## rock salt magnesia, bismuth replacing magnesium (Bi_Mg), 12.5% Bi doping
PBEsol results
lattice constant a: 4.412 Å
mean distance from the doped site to its 6 nearest neighbours: 2.363 Å
change in volume per atom: 15.14 %

## CsYO2 [P63/mmc]
PBEsol results
lattice constant a: 3.506 Å
lattice constant c: 13.49 Å